DD-r2SCAN predicts that N on O's site next to Sn on Ga's site in InGaZnO4 [P2/m] (with its cations ordered, in its lowest form at each charge) (remark: the supercell may bias an open shell's anisotropy; not checked against measurements) has a lowest principal value of the elastic dipole tensor for q = +1, E<sub>F</sub> = E<sub>VBM</sub> (positive = expansive) of 9.7 eV, an intermediate principal value of the elastic dipole tensor (positive = expansive) for charge state +1, Fermi level at the VBM of 10.6 eV and a most positive principal value of the elastic dipole tensor for charge state +1, Fermi level pinned at the VBM (positive for an expansive defect) of 17.2 eV.

DD-r2SCAN gives F on O's site next to a vacancy of Si in Si2N2O [Cmc21] (in its lowest form at each charge) (remark: the supercell may bias an open shell's anisotropy; not checked against measurements) a lowest principal value of the elastic dipole tensor for q = -1, E<sub>F</sub> = E<sub>VBM</sub> (positive = expansive) of 1.8 eV, an intermediate principal value of the elastic dipole tensor (positive = expansive) for charge state -1, Fermi level at the VBM of 4.2 eV and a most positive principal value of the elastic dipole tensor for charge state -1, Fermi level pinned at the VBM (positive for an expansive defect) of 8.7 eV.